crystal, space group, system, method, remark, "lowest resonance frequency in phonon scattering from the phase shifts, including broad resonances [THz]"
ZnInGaO₄ (indium gallium zinc oxide), #160, "Pt_Zn defect, ordered approximant, q = +2 defect with 2 unpaired e⁻", PBEsol (partly with r2SCAN force constants) + T-matrix, "not checked against measurements; the defect's scattering is probably a little low; a charged defect's resonance can depend on the cell's size; leaves out scattering by the defect's spin or reorientation; the real, disordered material conducts heat much less well", 1.3